Simulation summary

When gaseous CHFBrI⁻ (doublet, in loosely held pieces, anion of: bromofluoroiodomethane) is calculated with ωB97X-D3(BJ), the Hirshfeld Nα − Nβ for the H atom is 0.04, the Hirshfeld Nα − Nβ for the F atom is 0.12, the Hirshfeld Nα − Nβ for the Br atom is 0.14 and the Hirshfeld Nα − Nβ for the I atom is 0.01.